First-principles data

1. trizirconium tetranitride (R-3m): r²SCAN isochoric specific heat at 298 K 0.398 J/(g K)
2. erbium orthotantalate (C2/c): r²SCAN isochoric specific heat at 298 K 0.274 J/(g K)